[r2SCAN+rVV10] short-circuited TiN(111)/Hf0.5Zr0.5O2(001)/TiN(111) capacitor with a polar Pca2_1 film and Ti-terminated electrodes, 8 cation planes thick, ordered alloy, rock-salt TiN strained to fit the film, abrupt single-domain model, polarization counted from cubic fluorite, with 1/2 O removed and 1/2 N added for each outermost cation at its top interface, polarized toward the top interface, at the interface that the polarization points away from (remark: not checked against measurements; the film became distorted at an interface): interfacial Hf–Ti contact density (Hf in the film, Ti in the electrode) = 12.6 per nm², min. contact length (film Hf to electrode Ti) = 2.92 Å, ⟨d⟩ of Hf(film)–Ti(electrode) contacts = 3.39 Å